Simulation summary

orthorhombic Re1 Si4 V1 (F222, orthorhombic)
functional: r²SCAN
density: 7.67 g/cm³
energy above competing phases: 85 meV/atom
cohesive energy: 5.50 eV/atom
states at Fermi level: 0.11 per eV per atom

RaBaPt2 (P-6m2)
functional: PBEsol
density: 10.39 g/cm³
states at Fermi level: 0.22 per eV per atom

Na6HgC48 (P-3m1)
functional: r²SCAN
density: 2.14 g/cm³
energy above competing phases: 21 meV/atom
cohesive energy: 6.76 eV/atom
states at Fermi level: 0.12 per eV per atom

rhombohedral Sb2 Se3 (R3m, rhombohedral)
functional: rev-vdW-DF2
density: 5.78 g/cm³
energy above competing phases: 21 meV/atom
experiment: Sb2 Se3 (Pnma): density 5.81 g/cm³ (300 K)

tetragonal Ir1 La1 Si1 (I4$_1$md, tetragonal)
functional: PBE
density: 9.08 g/cm³
energy above competing phases: 49 meV/atom
cohesive energy: 6.31 eV/atom
states at Fermi level: 0.52 per eV per atom

monoclinic Ga7 In2 Lu3 O18 (Cm, monoclinic)
functional: r²SCAN
density: 6.87 g/cm³

orthorhombic Na1 P2 Rh2 (Amm2, orthorhombic)
functional: r²SCAN
density: 5.16 g/cm³
energy above competing phases: 31 meV/atom
cohesive energy: 4.49 eV/atom
states at Fermi level: 0.27 per eV per atom

tetragonal H4 K2 Mg1 (I4/mmm, tetragonal)
functional: r²SCAN
density: 1.63 g/cm³
energy above competing phases: -6 meV/atom
cohesive energy: 2.17 eV/atom

hexagonal Hg1 S2 Ta1 (P-6m2, hexagonal)
functional: vdW-DF-cx
density: 8.79 g/cm³
energy above competing phases: 20 meV/atom
states at Fermi level: 0.61 per eV per atom

orthorhombic Cu1 O3 V1 (Fmmm, orthorhombic)
functional: r²SCAN+rVV10
density: 3.68 g/cm³
energy above competing phases: 113 meV/atom
cohesive energy: 5.37 eV/atom

tetragonal F4 Ge1 Sr1 (P4/nmm, tetragonal)
functional: r²SCAN
density: 4.47 g/cm³
energy above competing phases: 84 meV/atom
cohesive energy: 4.70 eV/atom

NaBe2P2 (P-3m1)
functional: r²SCAN
density: 2.19 g/cm³
energy above competing phases: 92 meV/atom
cohesive energy: 3.50 eV/atom
states at Fermi level: 0.27 per eV per atom

rhombohedral Ge1 Pb3 Se5 Sr1 (R3m, rhombohedral)
functional: r²SCAN+rVV10
density: 7.00 g/cm³
energy above competing phases: 62 meV/atom
cohesive energy: 3.76 eV/atom

tetragonal La1 Se4 Tl1 (P4/n, tetragonal)
functional: r²SCAN
density: 6.29 g/cm³
energy above competing phases: 16 meV/atom
cohesive energy: 3.81 eV/atom

tetragonal Br1 Ca1 F1 Te1 (P4/nmm, tetragonal)
functional: r²SCAN+rVV10
density: 4.60 g/cm³
energy above competing phases: 50 meV/atom
cohesive energy: 4.22 eV/atom
states at Fermi level: 0.10 per eV per atom

orthorhombic Hf1 Pb1 Se3 (Pnma, orthorhombic)
functional: r²SCAN+rVV10
density: 7.74 g/cm³
energy above competing phases: 12 meV/atom
cohesive energy: 4.76 eV/atom